DFT results

At the r2SCAN-D4/SMD//B3LYP-D4 with no outer waters level, the complexation equilibrium [HfF(OH)(H2O)5]²⁺ + HF ⇄ [HfF2(H2O)6]²⁺ in water (remark: not checked against measurements, and ωB97M-V/SMD's mean absolute error on binding constants is 8.1 log units) shows a log K value for the reaction at 25 °C of 9.2. At the ωB97M-V/C-PCM//B3LYP-D4 with no outer waters level, the exchange reaction C2H5NO2 + [Si(C2H4NO2)(OH)4]⁻ ⇌ H2O + [Si(C2H4NO2)2(OH)3]⁻ in aq. solution (ligand, in any protonation state: glycinate) (remark: not checked against measurements, and ωB97M-V/SMD's mean absolute error on binding constants is 8.1 log units) shows a log K value for the reaction at 25 °C of -2.9. At the ωB97M-V/SMD//B3LYP-D4 with no outer waters level, the aqueous equilibrium [MoO2F2(OH)]⁻ + HF ⇌ [MoO2F3(H2O)]⁻ (remark: not checked against measurements, and ωB97M-V/SMD's mean absolute error on binding constants is 8.1 log units) shows a log K value for the reaction at 25 °C of 6.1 and a standard Gibbs free energy of reaction at 25 °C of -34.6 kJ/mol. At the r2SCAN-D4/SMD//B3LYP-D4 with 12 explicit outer waters level, the substitution equilibrium [Hf(OH)6]²⁻ + C2H2O4 ⇄ [Hf(C2O4)(OH)4]²⁻ + 2 H2O in aqueous medium (ligand, in any protonation state: oxalate) (remark: not checked against measurements, and ωB97M-V/SMD's mean absolute error on binding constants is 1.8 log units; a structure keeps a stray imaginary mode) shows a log K value for the reaction at 25 °C of 14.1.